Computed values

formula, symmetry, case, theory, remark, result
4H-SiC, P63mc, "Al on Si's site next to interstitial H, on the quasi-cubic site of Si, net spin 1 μB at charge -1 and 0 μB at charge -2", HISS, one charge is never the lowest (negative U); the pair isn't bound at some charges, ΔQ (-1/-2) 1.16 amu^½ Å; maximum ionic displacement between the -1 and -2 charge states 0.27 Å
low quartz (SiO2), -, "pair made of interstitial Li and Mg incorporated on the Si sublattice, N↑ − N↓ equivalent to 2 μB at q = +1 and 1 μB at q = 0", HSE, the spin is unsure, ΔQ (+1/0) 2.08 amu^½ Å; maximum ionic displacement between the +1 and 0 charge states 0.17 Å